First-principles data

[PBEsol] Al3NbRu6Ti2 [C2/m], neutral V_{Ru} defect (next to 4 Al, 1 Nb and 3 Ti), supercell of 24 atoms: density of states within about 0.4 eV of the Fermi level = 0.645 states/eV per atom
[LDA] Pt5S3Se6Te [P3m1], neutral Se vacancy (site 5 of 6), 45-atom cell: density of states within about 0.4 eV of the Fermi level = 0.304 states/eV per atom
[HSE06] A15 AuNb3, Sb_{Nb} defect, dopant: Sb, 2.08%: density of states within about 0.4 eV of the Fermi level = 0.850 states/eV per atom
[optB88-vdW] Hf5Ru6Sn [Immm]: density of states within about 0.4 eV of the Fermi level = 0.245 states/eV per atom
[PBEsol] LaPt2Zn2 [P4/mmm], neutral Zn_{i} defect, supercell of 30 atoms: density of states within about 0.4 eV of the Fermi level = 0.476 states/eV per atom
[PBEsol] CaTi2IrO8 [Cmmm]: density of states within about 0.4 eV of the Fermi level = 0.417 states/eV per atom
[r2SCAN+SOC] Nb6PtV [I4/mmm], neutral Vac_{V} defect, supercell of 32 atoms: density of states within about 0.4 eV of the Fermi level = 0.920 states/eV per atom
[HSE06] S8SnTaW2 [P3m1], neutral V_{W} defect (site 1 of 2), supercell of 36 atoms: density of states within about 0.4 eV of the Fermi level = 0.179 states/eV per atom